First-principles data

AlGaLi2Te4 [I-4]
functional: HSE06
calculated VBM–CBM gap: 2.51 eV

BBeTa [P-6m2]
functional: r²SCAN
volume: 9.9 Å³/atom

BrGaSe [Pnnm]
functional: a calculation of effective masses (r²SCAN on HSE06+D3's structure, without spin-orbit coupling)
average effective mass of holes: 1.27 m0
electron DOS mass: 0.30 m0
lightest principal electron mass: 0.21 m0
heaviest principal electron mass: 0.44 m0
energy of the next band above the CBM at the same k-point, relative to the CBM: 0.66 eV
density of states effective mass of holes mdh: 2.69 m0

Ba3O9SnTa2 [P63/m]
functional: HSE06
calculated VBM–CBM gap: 3.16 eV

Al2KNaTe4 [P4/mcc]
functional: r²SCAN+rVV10
remark: without LO-TO splitting
highest-frequency Γ mode without LO–TO splitting: 364 cm⁻¹

2H β-gallium selenide
functional: r²SCAN+rVV10
effective hole mass mh* along the direction of largest mass: 1.63 m0
vertical energy spacing from the valence band edge to the next band below: 1.26 eV
smallest vertical gap to the next band up among states near the conduction band edge: 0.03 eV
minimum splitting between the top two valence bands near the VBM: 1.07 eV
mean in-plane effective mass of electrons me*: 0.29 m0
lab value: hole mass 0.2 m_e (hexagonal, along c)

O12Rb4SbTa3 [Pm]
functional: r²SCAN, of the electrons alone, at long wavelengths
RI: 2.167
birefringence: 0.013

CuSnTi [P63mc]
functional: r²SCAN
volume: 16.8 Å³/atom

Ge2P3Sb [Pnma], temperature: 300, carriers: holes, doping: 19
functional: r²SCAN
Fröhlich scattering rate for holes in the pristine material at 300 K: 8.3 per ps
deformation potential constant for holes: 2.4 eV
ε∞ (AMSET input): 9.7
static permittivity entered in the AMSET transport calculation: 10.6
effective PO phonon energy ħω_PO: 32 meV

In4LaMgRh [P4/mmm]
functional: PBE
ρ: 7.01 g/cc
energy relative to competing phases: 41 meV atom⁻¹
cohesive energy per atom: 3.39 eV per atom
D(EF): 0.40 per eV per atom

Cs2(NO2)Cl [Amm2]
functional: HSE06+D3
volume: 24.9 Å³/atom

IPt2ScTe4 [P3m1]
functional: r²SCAN+rVV10, for the best-conducting or the mean polarisation
remark: above a zero of ε1 at 0.42 eV that is too damped to count
Epl of the lowest plasmon mode (best-conducting or average polarization): 17.61 eV